Calculated properties

When orthorhombic LiTiO$_{2}$ [Fddd] is calculated with r²SCAN+U, the net spin moment is 0.00 μB per atom.
We ran r2SCAN on monoclinic Li$_{2}$PdPt$_{2}$O$_{7}$ [C2/m] and found that its ΔH$_{f}$ is -0.97 eV/atom.